## gallium(III) phosphide (#216), full 60° dislocation, Burgers vector 1/2⟨110⟩, line along ⟨110⟩, glide plane (111), core structure: glide set, with a 5/7 ring and a single period, dipole array with cores 19 Å apart
r2SCAN results
remark: not checked against measurements
d_min(Ga-P) at the Ga core: 2.28 Å
max. Ga-P bond length, Ga core: 2.56 Å
homonuclear Ga-Ga bond length, Ga core: 2.41 Å